First-principles data

[PBEsol] antipolar orthorhombic (Pbca) HfO2 with Al on 6.25% of the cation sites and compensating vacancies on 1.56% of the O sites, clamped to the polar phase's (111) plane at 0% biaxial strain, in its own lowest orientation, one quasi-random Hf30Al2O63 cell (remark: not checked against measurements): total energy relative to the ferroelectric orthorhombic (Pca2_1) film = -1.4 meV per formula unit
[r2SCAN+rVV10] Hf0.5Zr0.5O2 with the monoclinic P21/c structure, La acceptors on 6.25% of the cation sublattice, O-site vacancies (1.56%) providing charge compensation, clamped to the polar phase's (001) plane at +1% biaxial strain, in its own lowest orientation, one quasi-random Hf15Zr15La2O63 cell (remark: not checked against measurements): total energy relative to the ferroelectric orthorhombic (Pca2_1) film = -12.0 meV per formula unit
[HSE06 on r2SCAN+rVV10 geometries] Mg-doped, O-deficient tetragonal HfO2 (P42/nmc) with Mg on 3.12% of cation sites and compensating vacancies on 1.56% of O sites, clamped to the polar phase's (111) plane at -2% biaxial strain, in its own lowest orientation, one quasi-random Hf31MgO63 cell (remark: the same calculation in r2SCAN+rVV10 missed its lab check; the tetragonal cell is distorted, and is tetragonal only on average): total energy relative to the ferroelectric orthorhombic (Pca2_1) film = 26.9 meV per formula unit
[r²SCAN] Hf0.5Zr0.5O2 with the monoclinic P21/c structure, Gd acceptors on 6.25% of the cation sublattice, O-site vacancies (1.56%) providing charge compensation, clamped to the polar phase's (001) plane at -3% biaxial strain, in its own lowest orientation, one quasi-random Hf15Zr15Gd2O63 cell (remark: not checked against measurements): total energy relative to the ferroelectric orthorhombic (Pca2_1) film = -24.9 meV per formula unit